formula, symmetry, theory, volume per atom [Å3/atom]
K2Fe2CrSe4, "C2/m, #12", DFT (r2SCAN), 23.5
Hf2TiAgC, "P4/mmm, #123", DFT (r2SCAN), 16.8